{"compound": "KNbO3", "space_group": "Amm2", "method": "r2SCAN meta-GGA", "largest principal effective mass of holes [mₑ]": 2.59, "splitting between the top two valence bands at the VBM [eV]": 0.03, "smallest separation ΔE_min to the next band for near-edge hole states [eV]": 0.02, "absolute VBM offset between spin channels [eV]": 0.00}
{"compound": "LiGaAl2O2N2", "space_group": "P-4m2", "method": "a calculation of effective masses (r2SCAN on HSE06's structure, without spin-orbit coupling)", "remark": "or more", "largest principal effective mass of holes [mₑ]": 50}
{"compound": "HP1-SiS2", "method": "r2SCAN meta-GGA", "largest principal effective mass of holes [mₑ]": 8.54, "splitting between the top two valence bands at the VBM [eV]": 0.08, "smallest separation ΔE_min to the next band for near-edge hole states [eV]": 0.00, "absolute VBM offset between spin channels [eV]": 0.00}
{"compound": "ZnGa2SiN4", "space_group": "Pmn21", "method": "r2SCAN meta-GGA", "largest principal effective mass of holes [mₑ]": 1.92, "splitting between the top two valence bands at the VBM [eV]": 0.42, "smallest separation ΔE_min to the next band for near-edge hole states [eV]": 0.00, "absolute VBM offset between spin channels [eV]": 0.00}
{"compound": "BaGa4O7", "space_group": "P63/m", "method": "r2SCAN meta-GGA", "largest principal effective mass of holes [mₑ]": 11.31, "splitting between the top two valence bands at the VBM [eV]": 0.05, "smallest separation ΔE_min to the next band for near-edge hole states [eV]": 0.00, "absolute VBM offset between spin channels [eV]": 0.00}
{"compound": "MgBeTe2", "space_group": "Pna21", "method": "r2SCAN+rVV10", "largest principal effective mass of holes [mₑ]": 1.37, "splitting between the top two valence bands at the VBM [eV]": 0.06, "smallest separation ΔE_min to the next band for near-edge hole states [eV]": 0.00, "absolute VBM offset between spin channels [eV]": 0.00}
{"compound": "ordered Cd0.5Zn0.5Se0.5S0.5", "space_group": "P2221", "method": "r2SCAN meta-GGA", "largest principal effective mass of holes [mₑ]": 0.82, "splitting between the top two valence bands at the VBM [eV]": 0.06, "smallest separation ΔE_min to the next band for near-edge hole states [eV]": 0.00, "absolute VBM offset between spin channels [eV]": 0.00}
{"compound": "Al4Ge3O12", "space_group": "P21212", "method": "r2SCAN meta-GGA", "remark": "or more", "largest principal effective mass of holes [mₑ]": 50}